Crystal  Symmetry  System  Method  Remark  Result  measured
CoAl (cobalt aluminide)  R-3m  neutral Co-site vacancy, 32-site supercell, μ_Co at the Co-rich limit  DFT (PBEsol)  -  E_f 1.46 eV  -
tetragonal zirconium dioxide  -  -  DFT (PBE)  -  calculated Eg 4.05 eV  band gap = 5.8 eV (tetragonal)
L12 Ni3Fe  Pm-3m  -  DFT-LDA  doubtful: it includes the strain energy of another functional's geometry  formation energy -0.04 eV atom⁻¹  -
Pt3SSe4Te  Cm  (0 1 0) surface plane, t_film = 7.6 Å  r2SCAN meta-GGA  doubtful: it includes the strain energy of another functional's geometry  surface energy σ 0.99 J m-2  -
LiCl (lithium chloride)  P6_3mc  (10-10) surface plane, t_film = 3.4 Å  DFT-LDA  -  electron affinity χ 1.93 eV  -
AlFeLa2O6  R-3  neutral Al-site vacancy, cell size N_atoms = 40  B3LYP  not the ground state  calculated occupied-unoccupied gap 2.717 eV; net spin magnetization integrated over the cell 7 μ_B; maximum atom-resolved spin moment 1.677 μ_B  -
MoSi2-type AlCr2  -  (1 1 0) surface plane, t_film = 6.2 Å  SevenNet-l3i5 (machine-learned potential)  -  surface energy σ 2.63 J m-2  -
NbSiC2  R3m  (11-20) surface, 4.8 Å film  DFT (PBE)  -  electron work function 4.24 eV  -
HfO2  -  (100) film, about 7 Å thick  revPBE  -  electron affinity χ 2.08 eV  -
Cu3Se2  P-421m  (100) surface, 9.4 Å film  vdW-DF-C09  -  density of states within about 0.2 eV of the Fermi energy 0.681 states/eV per atom  -
Nb2AlC MAX phase  P63/mmc  neutral Nb-on-Al antisite, 32-atom cell, from the pure elements  DFT (PBE)  doubtful  E_f 1.34 eV  -
alpha-tungsten disilicide  -  (0 0 1) surface plane, t_film = 11.7 Å  PW91  -  density of states within about 0.2 eV of the Fermi energy 0.500 states/eV per atom  -